Computed values

| Compound | Case | Theory | Remark | Nuclear quadrupole coupling constant C_Q of ¹⁷O [MHz] |
|---|---|---|---|---|
| a-InGaZnO<sub>4</sub> cooled at a rate of 270 × 10¹² K/s | O atom (bonded to 2 In and 2 Ga at 1.90 to 2.30 Å), quenched structure 7, no defects | HSE06 on r2SCAN geometries | such values missed their lab check; a learned potential made the glass | 1.40 |